{"formula": "NaCu3OS", "sg": "R3m", "xc": "PBE", "static k value": 7.8}
{"formula": "4H-carborundum", "sg": "P63mc", "case": "(0001) in-plane biaxial strain of +4.5%, no out-of-plane cell relaxation", "xc": "PBEsol", "static k value": 11.2, "experiment": "SiC (4H, P63mc): static permittivity = 10 (298 K, undoped)"}
{"formula": "Mg4SnSiO8", "sg": "C2/m", "xc": "PBE", "static k value": 9.7}
{"formula": "tungsten dinitride", "sg": "P63/mmc", "xc": "PBE", "static k value": 14.2}